Computed values

orthorhombic ordered PbSe0.2Te0.8 [Fmmm, No. 69], silver at the lead position (next to 4 Se and 2 Te), 1/15 substitution by vdW-DF-C09 (remark: doubtful) → net spin magnetic moment per cell 0.298 μ_B, largest single-site spin moment (m_max) 0.125 μ_B